First-principles data

r²SCAN gives a regular Si-Si bond with added H and OH near the interface of SiO2 on Si0.75Ge0.25(001) strained to Si (located in Si0.75Ge0.25, interface 1 at a distance of 1.6 Å) (remark: one site in one model; a lower structure may be missing; its depth differs with its charge; not checked against measurements) a ΔE_rxn for passivation against H2 and O2 molecules at a mid-gap E_F of Si0.75Ge0.25 (negative exothermic) of -2.81 eV and a passivation reaction energy (negative if exothermic) from H2O (Fermi level at mid-gap of Si0.75Ge0.25) of -0.33 eV.